## tetragonal La3NaTe4 (space group No. 139)
r²SCAN results
volumetric mass density: 5.78 g/cm^3
signed distance to the hull of all other phases (positive above): -3 meV atom⁻¹
DOS at the Fermi level: 0.47 per eV per atom

## cubic Cd7CaTe8 (space group No. 216)
a fit to the RPA's screening (on r2SCAN's bands) results
screening wavenumber: 1.11 Å⁻¹

## tetragonal Sc3Ge (space group No. 86)
r²SCAN results
current spin polarization P (majority minus minority): -13 %
smallest principal value of the plasma frequency tensor: 1.01 eV
maximum directional plasma frequency ωp,max: 1.73 eV
resistivity–mean free path product: 41.0 10⁻¹⁶ Ω m²
ρλ along the best axis: 24.6 10⁻¹⁶ Ω m²
(ρλ)_max (worst axis): 61.4 10⁻¹⁶ Ω m²

## tetragonal AlHg2AgTe4 (space group No. 121)
r²SCAN results
bulk modulus: 43 GPa

## rhombohedral Ga4CdSb4Se (space group No. 160), (11-20)-oriented surface
r²SCAN results
IP: 4.92 eV

## Ag2ZnGeTe4 (space group I-4)
HSE results
theoretical minimum direct band gap: 0.86 eV

## tetragonal Ni4TiSc3 (space group No. 123), (104)-oriented surface, spin-restricted
r²SCAN results
specific surface energy: 1.54 J/m2

## cubic Fe2Li (space group No. 227)
r²SCAN results
enthalpy of formation: 0.36 eV atom⁻¹